- SiTeS [I212121]: r2SCAN+rVV10 net magnetization 0.00 Bohr magnetons per atom
- Y12Co35AgB24 [Cmmm]: r2SCAN meta-GGA (remark: the magnetic order is undecided) net magnetization 0.01 Bohr magnetons per atom
- ZrPtGe [F-43m]: r2SCAN meta-GGA net magnetization 0.00 Bohr magnetons per atom
- Sn2SeS [P21/m]: r2SCAN+rVV10 net magnetization 0.00 Bohr magnetons per atom
- Mg30HgZnSe31 [P4mm]: r2SCAN+rVV10 net magnetization 0.00 Bohr magnetons per atom
- Na18Mg18RhSnBi16 [P4mm]: r2SCAN+rVV10 net magnetization 0.00 Bohr magnetons per atom
- RbY4Ge5 [Cmcm]: r2SCAN meta-GGA net magnetization 0.00 Bohr magnetons per atom
- Gd2Ir3Si [R-3m]: r2SCAN meta-GGA net magnetization 2.38 Bohr magnetons per atom
- Pd2AuGe [Pnma]: r2SCAN meta-GGA net magnetization 0.00 Bohr magnetons per atom
- TiSi15C16 [P3m1]: r2SCANh net magnetization 0.00 Bohr magnetons per atom
- Zr3As2 [Pnma]: r2SCAN meta-GGA net magnetization 0.00 Bohr magnetons per atom
- Tb4ReGa12 [Im-3m]: r2SCAN meta-GGA (remark: 4f moments left out) net magnetization 0.00 Bohr magnetons per atom